{"compound": "GeNb2O6", "space_group": "C2/c", "method": "HSE06 hybrid DFT", "calculated Eg [eV]": 2.73}